First-principles data

## TlCu3O2 (space group P-3m1)
PBEsol results
remark: doubtful: it relaxed to a cell whose proportions differ from the given one's by over 8%
bulk modulus: 30 GPa

## Pd4PtAg4 (space group I4/mmm), +2% uniaxial strain along [001], other dimensions held
EAM (force field) results
energy relative to the unstrained cell: 3.521 meV/atom
uniaxial stress, positive in tension: 3.520 GPa

## Ba3Mg2Cu2As4 (space group P-3m1)
HSE06 results
lattice constant a: 4.427 Å
lattice constant c: 16.89 Å
density: 5.142 g/cm³
mean distance to the nearest neighbour: 2.821 Å

## Cd3Sn3BiAs2Sb3 (space group Cm)
PET-OMAD-S (machine-learned potential) results
shear modulus (Hill average): 13.29 GPa
Young's modulus (Hill average): 35.89 GPa
highest zone-centre vibration of the computed cell: 224.4 cm⁻¹
energy of mixing from CdSnAsSb and CdSnBiSb in the R3m structure: -5.585 meV/atom
Poisson's ratio (Hill average): 0.351
longitudinal speed of sound in a polycrystal: 3.086 km/s